near-interface Ge dangling bond backed by three Ge, SiO2 on Ge(001), 1.1 Å into the Ge from interface 2, total charge 0, reaction: Ge• + H2O → Ge-OH + H / HSE06 hybrid DFT (remark: one path at one site in one model; the released atom ends up bonded, not free; a higher saddle may be missing; not checked against measurements) / TS energy referenced to the separated reactants, neutral dangling bond and gas-phase H2O 1.53 eV
Ga3≡As• dangling bond near the HfO2/GaAs(110) interface, 1.2 Å into the GaAs from interface 2, the lower (110) face of GaAs against HfO2, total charge 0, reaction: As• + H2O → As-OH + H / HSE06 hybrid DFT (remark: one path at one site in one model; the released atom ends up bonded, not free; an end point may not be fully relaxed; more than one step, with one saddle converged; not checked against measurements) / TS energy referenced to the separated reactants, neutral dangling bond and gas-phase H2O 1.75 eV
a Si dangling bond (backed by two C and one N) near the interface of nitrided SiO2 on 4H-SiC(11-20), 0.6 Å into the 4H-SiC from interface 1, total charge 0, reaction: Si• + H2O → Si-OH + H / HISS (remark: one path at one site in one model; the bonds that change differ from those named; not checked against measurements) / TS energy referenced to the separated reactants, neutral dangling bond and gas-phase H2O 1.03 eV / final-state energy relative to the isolated neutral dangling bond and gas-phase H2O -0.13 eV